| crystal | space group | theory | lattice constant a [Å] | lattice constant c [Å] | density [g/cm³] | mean distance to the nearest neighbour [Å] | mean distance from P to its 4 nearest neighbours [Å] |
|---|---|---|---|---|---|---|---|
| Al3P2Sb | I-4m2 | PBEsol | 4.030 | 17.07 | 3.169 | 2.436 | 2.403 |